Simulation summary

r2SCAN with HSE06's shift gives amorphous Ge9Se81S10 (remark: a learned potential made the glass; this method failed a lab check: Tauc gap, between like materials) a calculated Tauc gap of 1.601 eV.